Calculated properties

| crystal | system | functional | remark | O 1s core ionization energy (relative to the vacuum level of the surface with no adsorbate, calibrated using one experimental peak) [eV] | O 1s CLS relative to the substrate component [eV] |
|---|---|---|---|---|---|
| HfO2(-111) (monoclinic, hydroxylated, 2.3 terminal OH nm⁻² + 2.3 bridging OH nm⁻²) | surface O atom (bonded to 3 Hf, and to Ga of the adsorbate; 1.7 Å below the adsorbate-free surface's top heavy atom) beside the adsorbed product of the step O-H* + O-Ga(OH)2* → (O)2Ga(OH)* + H2O (earlier: GaMe3 binds at O-H and loses Me as CH4, then H2O replaces the grafted group's Me with OH, releasing CH4 (twice)), adsorbate coverage of 0.76 per nm² | HSE06 ΔSCF on r2SCAN+rVV10 geometries | its lab check passed, but had no case like this; the product may have lower forms | 535.19 | -0.01 |
| monoclinic ZrO2(-111) hydroxylated to 4.5 bridged OH groups/nm² | surface O atom (bonded to H and 2 Zr, and to Hf of the adsorbate; 0.2 Å below the adsorbate-free surface's top heavy atom) beside the adsorbed product of the step O-H* + O-HfCl3* → (O)2HfCl2* + HCl (earlier: HfCl4 binds at O-H and loses Cl as HCl), adsorbate coverage of 0.75 per nm² | HSE06 ΔSCF on r2SCAN+rVV10 geometries | its lab check passed, but had no case like this; the product may have lower forms | 536.09 | 1.46 |
| amorphous SiO2 with 4.1 OH groups/nm² | surface O atom (bonded to Si, and to Si of the adsorbate; 0.3 Å below the adsorbate-free surface's top heavy atom; one of 2 alike) beside the adsorbed product of the step O-H* + O-SiF3* → (O)2SiF2* + HF (earlier: SiF4 binds at O-H and loses F as HF), adsorbate coverage of 0.69 per nm² | HSE06 ΔSCF on r2SCAN+rVV10 geometries | its lab check passed, but had no case like this; one small patch, and a learned potential made the glass; the surface is metastable, as it has a lower form; the product may have lower forms | 538.88 | 0.71 |